formula & space group & system & method & remark & result \\
\hline
Mn3Cu3ZnAl5 & P4mm & -0.8% uniaxial strain along [100] & PET-OMat-S (machine-learned potential) & - & E_strain 0.399 meV atom⁻¹; axial stress under uniaxial loading (tensile positive) -1.213 GPa \\
LiCu3Al4O8 & C2, #5 & -1.5% (010) biaxial strain, out-of-plane dimension fixed & DFT (PBEsol) & - & E_strain 5.078 meV atom⁻¹; mean in-plane stress σ∥ (positive = tensile) -4.490 GPa \\
Ba2ZrPbO6 & Fm-3m, #225 & +2% (111) biaxial strain, out-of-plane dimension fixed & MACE-MPA-0 (machine-learned potential) & - & E_strain 11.34 meV atom⁻¹; mean in-plane stress σ∥ (positive = tensile) 5.462 GPa \\
hexagonal perovskite rubidium nickel chloride & - & biaxially strained by -1% in the (0001) plane & PET-OMat-S (machine-learned potential) & - & E_strain 0.645 meV atom⁻¹; mean in-plane stress σ∥ (positive = tensile) -0.410 GPa \\
BaSb2 & P21/m, #11 & biaxially strained by -1.5% in the (001) plane & PET-OMat-S (machine-learned potential) & - & E_strain 2.466 meV atom⁻¹; mean in-plane stress σ∥ (positive = tensile) -0.736 GPa \\
Ba2ZrSnO6 & P4/mmm & +2.4% biaxial strain in the (110) plane & DFT (PBEsol) & - & E_strain 15.35 meV atom⁻¹; mean in-plane stress σ∥ (positive = tensile) 7.090 GPa \\
YCo3 & R-3m, #166 & biaxially strained by -2.4% in the (0001) plane & DFT (PBEsol) & doubtful & E_strain 11.71 meV atom⁻¹ \\
PbSn & R-3m, #166 & biaxially strained by +1.5% in the (10-10) plane & DFT (LDA) & doubtful & E_strain -0.176 meV atom⁻¹ \\
SnSi7C8 & P3m1, #156 & biaxially strained by +0.8% in the (0001) plane & DFT (r2SCAN) & - & E_strain 2.360 meV atom⁻¹; mean in-plane stress σ∥ (positive = tensile) 4.348 GPa \\
CdZnSe2 & P-4m2 & +2% biaxial strain in the (001) plane & MACE-MPA-0 (machine-learned potential) & - & E_strain 2.986 meV atom⁻¹; mean in-plane stress σ∥ (positive = tensile) 0.879 GPa \\
LiMgGa2Ge2 & P3m1, #156 & applied [0001]–[1-100] shear of +2.25% & MACE-MPA-0 (machine-learned potential) & - & E_strain 0.486 meV atom⁻¹; shearing stress 0.367 GPa \\
half-Heusler titanium cobalt antimonide & - & -1.2% [110] uniaxial strain & optB88-vdW & - & E_strain 1.460 meV atom⁻¹; axial stress under uniaxial loading (tensile positive) -2.173 GPa \\
BiTeI & - & sheet, -0.75% biaxial strain in its plane & PBEsol+D3 & - & E_strain 0.790 meV atom⁻¹; mean normal membrane stress (tension positive) -0.306 N/m \\
W2SSe3 & - & freestanding sheet, biaxial in-plane strain ε = +1% & DFT (PBEsol) & - & E_strain 2.918 meV atom⁻¹; mean normal membrane stress (tension positive) 1.531 N/m \\
Hf2TiC3 & P2/m & -3.6% biaxial strain in the (001) plane & DFT (PBE) & doubtful: it includes the strain energy of another functional's geometry & E_strain 88.65 meV atom⁻¹ \\
MgZnO2 & R3m, #160 & +3% (0001) biaxial strain, out-of-plane dimension fixed & rigid-ion Morse (force field) & - & E_strain 19.35 meV atom⁻¹; mean in-plane stress σ∥ (positive = tensile) 8.123 GPa \\
AgCrSeTe & R3m, #160 & biaxially strained by +3% in the (0001) plane & hybrid DFT (HSE06) & doubtful: it includes the strain energy of another functional's geometry & E_strain -0.635 meV atom⁻¹ \\
CoNiAl2 & P2/m, #10 & biaxially strained by -1.5% in the (010) plane & MACE-MPA-0 (machine-learned potential) & - & E_strain 4.835 meV atom⁻¹; mean in-plane stress σ∥ (positive = tensile) -4.244 GPa \\
GeSSe & P3m1, #156 & biaxially strained by -1.6% in the (0001) plane & PBE+D3(BJ) & - & E_strain 5.526 meV atom⁻¹; mean in-plane stress σ∥ (positive = tensile) -2.701 GPa \\
AlGa2P3O12 & C2, #5 & +3% [010] uniaxial strain & DFT (PBE) & - & E_strain 1.692 meV atom⁻¹; axial stress under uniaxial loading (tensile positive) 1.587 GPa \\
boron arsenide (BAs) & P63/mmc, #194 & biaxially strained by +1.5% in the (0001) plane & DFT (LDA) & - & E_strain 10.99 meV atom⁻¹; mean in-plane stress σ∥ (positive = tensile) 6.648 GPa \\
GaIn5N6 & P3m1, #156 & +3% (11-20) biaxial strain, out-of-plane dimension fixed & PET-MAD-S 1.6 (machine-learned potential) & - & E_strain 26.11 meV atom⁻¹; mean in-plane stress σ∥ (positive = tensile) 8.812 GPa \\
WSSe & - & freestanding sheet, biaxial in-plane strain ε = +1.5% & WC & - & E_strain 6.809 meV atom⁻¹; mean normal membrane stress (tension positive) 2.343 N/m \\
L11 PtCu & - & biaxially strained by -0.5% in the (0001) plane & PET-OMAD-S (machine-learned potential) & - & E_strain 0.832 meV atom⁻¹; mean in-plane stress σ∥ (positive = tensile) -2.021 GPa \\
Hf2Nb3CN4 & Cm, #8 & applied [001]–[010] shear of +4.5% & PET-MAD-S 1.6 (machine-learned potential) & - & E_strain 13.35 meV atom⁻¹; shearing stress 8.272 GPa \\
SiGe & Imm2 & +1.6% uniaxial strain along [100], other dimensions held & Tersoff (force field) & - & E_strain 2.833 meV atom⁻¹; axial stress under uniaxial loading (tensile positive) 2.643 GPa \\
Cr2Nb2C3Si & P3m1 & -0.5% biaxial strain in the (0001) plane & PET-OMat-S (machine-learned potential) & - & E_strain 0.553 meV atom⁻¹; mean in-plane stress σ∥ (positive = tensile) -1.572 GPa \\
Sn2CGe & R3m, #160 & biaxially strained by -1.5% in the (10-10) plane & SevenNet-0 (machine-learned potential) & - & E_strain 2.702 meV atom⁻¹; mean in-plane stress σ∥ (positive = tensile) -1.385 GPa \\
zinc-blende gallium nitride & F-43m, #216 & biaxially strained by +1.5% in the (001) plane & MACE-MPA-0 (machine-learned potential) & - & E_strain 3.473 meV atom⁻¹; mean in-plane stress σ∥ (positive = tensile) 3.175 GPa \\
lithium gallate (LiGaO2) & P4/mmm, #123 & -1.6% [001] uniaxial strain & LAK & - & E_strain 5.023 meV atom⁻¹; axial stress under uniaxial loading (tensile positive) -7.806 GPa \\
AgCu11Al4 & P-4m2, #115 & biaxially strained by +1.5% in the (001) plane & PET-OMAD-S (machine-learned potential) & - & E_strain 1.560 meV atom⁻¹; mean in-plane stress σ∥ (positive = tensile) 1.309 GPa \\
In6P5Sb & Cm, #8 & +1% [100] uniaxial strain & GFN1-xTB (tight binding) & - & E_strain 0.390 meV atom⁻¹; axial stress under uniaxial loading (tensile positive) 0.456 GPa \\